Compound, Space group, Case, Theory, Result
ZrSi2, "C2/c, no. 15", "molybdenum replacing zirconium, 1-in-10 replacement", r²SCAN, density of states within about 0.4 eV of the Fermi energy 0.304 states/eV per atom
VTa3O8, "Cmmm, no. 65", -, GGA-PBEsol, density of states within about 0.4 eV of the Fermi energy 0.402 states/eV per atom; near-EF spin polarization 23.89 %; largest atomic spin magnetic moment 1.807 Bohr magnetons